Calculated properties

polar orthorhombic HfO<sub>2</sub> containing Ce on 12.5% of the cation sites in a planar arrangement, adjacent cation planes normal to the b axis being filled in turn, Hf<sub>28</sub>Ce<sub>4</sub>O<sub>64</sub> supercell, cell shape and volume relaxed to zero stress; DFT-LDA; lattice constant a: 5.213 Å; lattice constant b: 5.036 Å; lattice constant c: 5.060 Å
Sc/F co-substituted polar orthorhombic HfO<sub>2</sub>, Sc at 3.12% of the cation sublattice and F at 1.56% of the anion sublattice, zero stress, one Hf<sub>31</sub>ScO<sub>63</sub>F special quasirandom structure (SQS); DFT (PBEsol) (remark: not checked against measurements); lattice constant a: 5.227 Å; lattice constant b: 5.017 Å; lattice constant c: 5.045 Å
rs-GaN with 25 cation% Sc, zero stress, one Ga<sub>36</sub>Sc<sub>12</sub>N<sub>48</sub> special quasirandom structure (SQS); DFT (PBEsol); lattice constant a: 4.291 Å
polar orthorhombic (Pca21) ZrO2 with Ge on 6.25% of the cation sites, (111) film at -2% biaxial strain, one quasi-random Zr30Ge2O64 cell; DFT (PBEsol) (remark: not checked against measurements); lattice constant a: 5.246 Å; lattice constant b: 4.994 Å; lattice constant c: 5.026 Å
GaN (wurtzite), Lu content 33.3% of cation sites, zero stress, one Ga<sub>32</sub>Lu<sub>16</sub>N<sub>48</sub> special quasirandom structure (SQS); HSE06 hybrid DFT (remark: not checked against measurements); lattice constant a: 3.372 Å; lattice constant c: 5.279 Å
Al<sub>0.83</sub>Sc<sub>0.17</sub>N (wurtzite), Ga content 16.7% of cation sites, zero stress, one Al<sub>32</sub>Sc<sub>8</sub>Ga<sub>8</sub>N<sub>48</sub> special quasirandom structure (SQS); DFT (PBEsol); lattice constant a: 3.194 Å; lattice constant c: 5.051 Å
perovskite LaAlO3, (001) film at -3% biaxial strain, space group I4/mcm, pseudocubic axes a ≤ b; DFT (PBEsol) (remark: not checked against measurements); lattice constant a: 3.666 Å; lattice constant b: 3.666 Å; lattice constant c: 3.884 Å; volume per formula unit: 52.19 Å³; mean bond angle at the anions that join octahedra: 169.4 degrees
wurtzite Al0.75Sc0.25N with Si on 6.25% of the cation sites and compensating vacancies on 2.08% of the cation sites, (0001) film at +2% biaxial strain, one quasi-random Al32Sc12Si3N48 cell; r2SCAN+rVV10 (remark: not checked against measurements); lattice constant a: 3.277 Å; lattice constant c: 4.887 Å
rock salt Al0.67Sc0.33N with compensating vacancies on 2.08% of the cation sites and compensating vacancies on 2.08% of the N sites, zero stress, one Al<sub>31</sub>Sc<sub>16</sub>N<sub>47</sub> special quasirandom structure (SQS); r2SCAN+rVV10; lattice constant a: 4.224 Å
GaN (wurtzite), Lu content 16.7% of cation sites, (0001) film, +3% epitaxial strain, one Ga<sub>40</sub>Lu<sub>8</sub>N<sub>48</sub> SQS supercell; DFT-LDA (remark: not checked against measurements); lattice constant a: 3.335 Å; lattice constant c: 5.065 Å
GaN, layered hexagonal, buckling suppressed by constraint, cation-site dopants Ca (4.17%) and Si (4.17%), zero stress, one Ga<sub>44</sub>Ca<sub>2</sub>Si<sub>2</sub>N<sub>48</sub> special quasirandom structure (SQS); r2SCAN+rVV10 (remark: not checked against measurements); lattice constant a: 3.324 Å; lattice constant c: 4.659 Å
layered hexagonal polymorph of ZnO with its layers kept planar, pinned to the wurtzite polymorph's (0001) surface mesh, biaxial in-plane strain of -3%; DFT (PBEsol) (remark: not checked against measurements); lattice constant a: 3.132 Å; lattice constant c: 5.182 Å